Computed values

r2SCAN gives Ge at the Σ3 (112)[1-10] symmetric tilt grain boundary in fcc Cu (substituting on the most compressed Cu site, one solute atom per 0.63 nm²) (remark: this method missed its lab check) a dopant or impurity segregation energy, bulk Cu substitutional site as zero (negative if trapped) of -0.04 eV.